Calculations on AlCu3 [Pmmn] (0.2 at.% excess Al, with the a axis shorter than b) with PBEsol + transition-state theory with r2SCAN vibrations (remark: the same calculation in r2SCAN missed its lab check on diffusion in compounds; leaves out a mechanism that could be faster; a lower path may exist) yield an Ea of Al net-transport diffusivity (not tracer) at 300 °C, ∥ c of 1.82 eV, a log10 of the mass-transport (non-tracer) diffusion coefficient of Al along the c axis in cm²/s at 100 °C of -28.9, a log10 of the mass-transport (non-tracer) diffusion coefficient of Al along the c axis in cm²/s at 300 °C of -20.3 and a log10 of the mass-transport (non-tracer) diffusion coefficient of Al along the c axis in cm²/s at 400 °C of -17.9.
With RPBE + transition-state theory with r2SCAN vibrations, we obtain for Os2Al3 [I4/mmm] (0.2 at.% excess Os) (remark: the same calculation in r2SCAN missed its lab check on diffusion in compounds; uses lower magnetic states in which it wasn't relaxed; a lower path may exist) a local Arrhenius slope −kB ∂ln D/∂(1/T) at 300 °C for net-transport, non-tracer D of Al within the basal plane of 2.52 eV, a base-10 logarithm of the in-plane (basal) diffusion coefficient of Al for net transport rather than tracer motion, in cm²/s, at 100 °C of -36.0, a base-10 logarithm of the in-plane (basal) diffusion coefficient of Al for net transport rather than tracer motion, in cm²/s, at 300 °C of -24.2 and a base-10 logarithm of the in-plane (basal) diffusion coefficient of Al for net transport rather than tracer motion, in cm²/s, at 400 °C of -20.9.
With r2SCAN + transition-state theory with r2SCAN vibrations, we obtain for niobium trialuminide (Al3Nb) [I4/mmm] (stoichiometric crystal, D022 structure) (remark: this method missed its lab check on diffusion in compounds; leaves out a mechanism that could be faster; a lower path may exist) an Ea of Al net-transport diffusivity (not tracer) at 300 °C, ∥ c of 3.41 eV, a log10 of the mass-transport (non-tracer) diffusion coefficient of Al along the c axis in cm²/s at 100 °C of -46.7, a log10 of the mass-transport (non-tracer) diffusion coefficient of Al along the c axis in cm²/s at 300 °C of -30.7, a log10 of the mass-transport (non-tracer) diffusion coefficient of Al along the c axis in cm²/s at 400 °C of -26.2, a D0 of Al for net transport (not tracer), ∥ c of 0.2 cm²/s and a ΔV* for Al diffusion ∥ c (net transport, not tracer) of 1.12 atomic volumes.